hydroxylated bixbyite Y2O3(111), with 3.1 bridging OH per nm², after replacing 0.5 OH per nm² by Cl, 1.94 nm² cell | r²SCAN+rVV10 (remark: from a provisional projection) | mean Cl-Y ICOHP (added Cl bonded to 3 Y) -1.95 eV | mean Cl-Y bond order ICOBI (added Cl bonded to 3 Y) 0.29